Simulation summary

| compound | space group | system | method | remark | defect formation energy [eV] |
|---|---|---|---|---|---|
| Bi3AsS3 | P21/m | neutral missing As atom, 28-atom cell, from the pure elements | PET-OMat-S (machine-learned potential) | - | 1.14 |
| Au4In10Bi | P-1 | neutral B in an interstitial position, 30-atom cell, from the pure elements | r²SCAN+SOC | doubtful: it includes the strain energy of another functional's geometry | 2.47 |
| WCoNi2 | I-4m2 | neutral missing Co atom, 32-atom cell, from the pure elements | r²SCAN-L | doubtful: it includes the strain energy of another functional's geometry | 1.80 |
| HfZr3CN3 | P4mm | neutral Zr-on-Hf antisite, 32-atom cell, from the pure elements | HSE | doubtful: it includes the strain energy of another functional's geometry | -0.14 |
| Pb3CdSSe3 | P1 | neutral Se-on-S antisite defect, 32-atom cell, from the pure elements | r²SCAN+SOC | doubtful: it includes the strain energy of another functional's geometry | 0.00 |
| HfSnS2Te2 | P3m1 | neutral Te-on-S antisite (next to 3 Hf), 24-atom cell, from the pure elements | rVV10 | - | 1.44 |
| Sc2Ir5B4 | Fmmm | neutral missing B atom, 33-atom cell, from the pure elements | HSE | doubtful: it includes the strain energy of another functional's geometry | 1.23 |
| K3BP2 | C2/c | neutral missing B atom, 24-atom cell, from the pure elements | SOGGA | doubtful: it includes the strain energy of another functional's geometry | 0.94 |
| NbW3SSe7 | Pm | neutral W vacancy (site 3 of 3), 24-atom cell, from the pure elements | r²SCAN | doubtful: it includes the strain energy of another functional's geometry | 4.52 |
| Hg2SeTe | R3m | neutral Se-on-Hg antisite (next to 4 Te), 32-atom cell, from the pure elements | DFT-LDA | doubtful: it includes the strain energy of another functional's geometry | 1.83 |
| LaPt4Ni | P-31m | neutral missing La atom (next to 6 Ni and 12 Pt), 36-atom cell, from the pure elements | r²SCAN+SOC | doubtful: it includes the strain energy of another functional's geometry | 6.03 |
| Sr3Ga8 | P-1 | neutral Ga vacancy (site 2 of 4), 44-atom cell, Ga-rich | GGA-PBEsol | - | 1.77 |